{"compound": "KC2N2Br", "space_group": "C2/m", "method": "DFT (r2SCAN)", "volume [Å³ per atom]": 23.6}
{"compound": "Ba₂F₆Pb", "space_group": "Immm, orthorhombic", "method": "DFT (PBEsol)", "bulk modulus [GPa]": 66}
{"compound": "Co₂RhSnY₂", "space_group": "C2/m, monoclinic", "system": "constrained to the Y₂Co₂RhGe lattice", "method": "DFT (PBEsol)", "remark": "without LO-TO splitting", "highest zone-center phonon frequency [cm⁻¹]": 362}
{"compound": "CsRbScInO4", "space_group": "P2/m", "method": "SevenNet-0 (machine-learned potential)", "volume [Å³ per atom]": 16.5}